Calculated properties

Crystal  Symmetry  Theory  BEEF-vdW oxygen adsorption energy E_ads [eV]
Ti4NbC4(31-2) surface  C2/m  BEEF-vdW, on RPBE's structures  -3.01